DFT results

1. Ac2O4Zn [Pnma]: the study of doping limits (r2SCAN, against HSE06's band edges) p-type doping limit above the VBM 1.10 eV, n-type doping limit below the conduction band minimum 0.50 eV
2. chalcopyrite CdSb2Si: the study of doping limits (r2SCAN, against HSE06's band edges) p-type doping limit above the VBM -0.04 eV, n-type doping limit below the conduction band minimum 0.19 eV
3. ordered CaTe0.5Se0.5 [R-3m]: the study of doping limits (r2SCAN+rVV10, against HSE06's band edges) p-type doping limit above the VBM -0.63 eV, n-type doping limit below the conduction band minimum -1.18 eV, larger of the doping-limit offsets EC − E_lim(n) and E_lim(p) − EV -0.63 eV
4. Bi2O6Te [P212121]: the study of doping limits (r2SCAN, against HSE06's band edges) p-type doping limit above the VBM 1.10 eV